According to r2SCAN+D3(BJ), a Mg atom occupying a vanadium lattice site in cryolite-type sodium hexafluorovanadate(III) (1 of 4 replaced) has a M_tot per cell of 5 μB and a largest on-site spin moment of 1.431 μB.
At the hybrid DFT (HSE06) level, the (110) face of Ti2MoNi (P4/mmm) (t_film = 8.7 Å) shows an E_vac − E_F of 4.20 eV.